{"compound": "Cr2OSe", "space_group": "P21/m, No. 11", "method": "HSE06", "calculated least direct gap [eV]": 2.03}
{"compound": "Zr3TaC2N2", "space_group": "R-3m", "method": "r2SCAN", "states at Fermi level with spin-orbit coupling [per eV per atom]": 0.29, "cohesive energy with spin-orbit coupling [eV/atom]": 7.56}
{"compound": "RbMnPO4", "space_group": "P21, No. 4", "method": "HSE06", "calculated band gap [eV]": 4.54}
{"compound": "ScMoC2", "space_group": "R-3m, No. 166", "method": "r2SCAN", "interband ε2 (0.5 eV)": 13, "interband ε2 (0.75 eV)": 11, "interband ε2 (1 eV)": 16, "interband ε2 (1.25 eV)": 21, "interband ε2 (1.5 eV)": 16, "interband ε2 (2 eV)": 19}
{"compound": "Zr2Rh5Ga", "space_group": "Pbam, No. 55", "method": "r2SCAN", "permittivity at 633 nm (ε1)": 17, "permittivity at 633 nm (ε2)": 26}
{"compound": "Co2Pt9Zn", "space_group": "P4/mmm, No. 123", "method": "r2SCAN + SOC", "magnetic anisotropy constant [MJ/m³]": -0.44, "magnetic anisotropy energy [meV per magnetic atom]": -0.24, "spin magnetisation [T]": 0.40}
{"compound": "RbPa3S6", "space_group": "P21/m", "method": "r2SCAN+rVV10", "energy of formation [eV/atom]": -1.83}
{"compound": "Sr2Fe2As2N", "space_group": "C2/m, No. 12", "method": "r2SCAN", "electron mass (at 16° from the normal to the ab plane) [m_e]": 0.83, "electron mass (along b) [m_e]": 1.2, "electron mass (at 16° from a) [m_e]": 3.7}